Simulation summary

Sc3TiPt4 (space group No. 139) | DFT (r2SCAN) | principal EFG component V_zz at the Pt site: 6.56 ×10²¹ V/m² | Pt quadrupolar asymmetry parameter η_Q: 0.51
Ir2In3 (space group No. 71) | DFT (r2SCAN) | principal EFG component V_zz at the Ir site: -13.2 ×10²¹ V/m² | Ir quadrupolar asymmetry parameter η_Q: 0.09 | size of the Ir NMR quadrupolar coupling C_Q: 260 MHz | maximum iridium nuclear quadrupole resonance (NQR) frequency: 130 MHz